Computed values

crystal  symmetry  case  functional  remark  result
Ga3AlP4  P-43m  interstitial Ru, an ordered alloy, with the pure elements as reservoirs  rev-vdW-DF2 with HSE06 band edges  a lower state may be missing; not checked against measurements  formation energy with Fermi level in mid gap 3.11 eV; most stable charge with Fermi level in mid gap 1 e
ordered Ga₀.₅Al₀.₅Sb  P4̄m2, No. 115  Ta on the Al site, ordered alloy, chemical potentials referenced to the elemental phases  r2SCAN+rVV10 with HSE06 band edges  not checked against measurements  formation energy with Fermi level in mid gap 2.86 eV; most stable charge with Fermi level in mid gap 0.00 e
ordered Ga₀.₁₂₅Al₀.₈₇₅N  Cm, No. 8  Mn at an interstitial site, ordered alloy, chemical potentials referenced to the elemental phases  r2SCAN with HSE06 band edges  a lower state may be missing; not checked against measurements  formation energy with Fermi level in mid gap 5.84 eV; most stable charge with Fermi level in mid gap 1 e
zinc-blende ZnS  F-43m  Na on Zn's site, with the pure elements as reservoirs  rev-vdW-DF2 with HSE06 band edges  not checked against measurements  formation energy with Fermi level in mid gap 0.52 eV; most stable charge with Fermi level in mid gap -1 e
ordered AlSb₀.₅As₀.₅  P4̄m2, No. 115  Ba on the Al site, ordered alloy, chemical potentials referenced to the elemental phases  HSE  not checked against measurements  formation energy with Fermi level in mid gap 1.31 eV; most stable charge with Fermi level in mid gap -1 e; formation energy with Fermi level at valence band top (charge +1) 1.31 eV; formation energy with Fermi level at valence band top (charge 0) 1.41 eV; formation energy with Fermi level at valence band top (charge -1) 1.98 eV
rhombohedral Bi2Te3  R-3m  Zn on Bi's site, with the pure elements as reservoirs  HSE  not checked against measurements  formation energy with Fermi level in mid gap -0.07 eV; most stable charge with Fermi level in mid gap -1 e; formation energy with Fermi level at valence band top (charge -1) 0.36 eV
rhombohedral Bi2Se3  R-3m  N on Se's site, on the 6c site with 3 Bi neighbours at a mean 2.85 Å, with the pure elements as reservoirs  HSE  not checked against measurements  formation energy with Fermi level in mid gap 3.11 eV; most stable charge with Fermi level in mid gap -1 e; formation energy with Fermi level at valence band top (charge -1) 3.53 eV
ordered In₀.₇₅Al₀.₂₅As  P4̄3m, No. 215  Re on the Al site, ordered alloy, chemical potentials referenced to the elemental phases  HSE  a hybrid suits this metal reservoir poorly; not checked against measurements  formation energy with Fermi level in mid gap 3.55 eV; most stable charge with Fermi level in mid gap 1 e; formation energy with Fermi level at valence band top (charge +2) 2.82 eV; formation energy with Fermi level at valence band top (charge +1) 3.03 eV; formation energy with Fermi level at valence band top (charge 0) 3.57 eV
normal spinel magnesium aluminate  -  Li on the Al site, using elemental reference phases for the atomic chemical potentials  HSE  not checked against measurements  formation energy with Fermi level in mid gap 4.43 eV; most stable charge with Fermi level in mid gap -2 e; formation energy with Fermi level at valence band top (charge +1) 7.54 eV; formation energy with Fermi level at valence band top (charge 0) 8.32 eV; formation energy with Fermi level at valence band top (charge -1) 9.81 eV; formation energy with Fermi level at valence band top (charge -2) 11.62 eV
orthorhombic antimony selenide  -  Ge on the Se site, 4c site, 3 antimony neighbours, average distance 2.87 Å, chemical potentials fixed at the pure-element values  HSE  not checked against measurements  formation energy with Fermi level in mid gap 1.52 eV; most stable charge with Fermi level in mid gap 0.00 e; formation energy with Fermi level at valence band top (charge +4) -0.88 eV; formation energy with Fermi level at valence band top (charge +2) 0.20 eV; formation energy with Fermi level at valence band top (charge 0) 1.52 eV; formation energy with Fermi level at valence band top (charge -2) 3.60 eV
Aurivillius-phase strontium bismuth tantalate  Cmc2₁, No. 36  Si on the Sr site, using elemental reference phases for the atomic chemical potentials  HSE  not checked against measurements  formation energy with Fermi level in mid gap 1.84 eV; most stable charge with Fermi level in mid gap 2 e; formation energy with Fermi level at valence band top (charge +2) -1.91 eV; formation energy with Fermi level at valence band top (charge 0) 5.11 eV
hafnium silicate (HfSiO₄)  I4₁/amd, No. 141  Be on the Hf site, using elemental reference phases for the atomic chemical potentials  rev-vdW-DF2 with HSE06 band edges  not checked against measurements  formation energy with Fermi level in mid gap 6.28 eV; most stable charge with Fermi level in mid gap -2 e
Zn4SeS3  P-43m  Ga on Zn's site, an ordered alloy, with the pure elements as reservoirs  HSE  not checked against measurements  formation energy with Fermi level in mid gap 0.40 eV; most stable charge with Fermi level in mid gap 1 e; formation energy with Fermi level at valence band top (charge +1) -1.12 eV
Bi3SbTe6  R-3m  interstitial Na, an ordered alloy, with the pure elements as reservoirs  HSE  a lower state may be missing; not checked against measurements  formation energy with Fermi level in mid gap -1.04 eV; most stable charge with Fermi level in mid gap 1 e; formation energy with Fermi level at valence band top (charge +1) -1.40 eV
rhombohedral yttrium oxyfluoride  -  Pt on the Y site, using elemental reference phases for the atomic chemical potentials  r2SCAN with HSE06 band edges  not checked against measurements  formation energy with Fermi level in mid gap 9.93 eV; most stable charge with Fermi level in mid gap -1 e
Mg3CdTe4  P-43m  Ge on Cd's site, an ordered alloy, with the pure elements as reservoirs  HSE  not checked against measurements  formation energy with Fermi level in mid gap 1.85 eV; most stable charge with Fermi level in mid gap 0.00 e; formation energy with Fermi level at valence band top (charge +2) 0.15 eV; formation energy with Fermi level at valence band top (charge +1) 0.81 eV; formation energy with Fermi level at valence band top (charge 0) 1.85 eV